LDA gives RuTiGe2O8 (Imm2) (remark: doubtful: it includes the strain energy of another functional's geometry) a ΔH_mix relative to TiRu3O8 (Immm) and TiGe3O8 (Immm) of 37.49 meV/atom.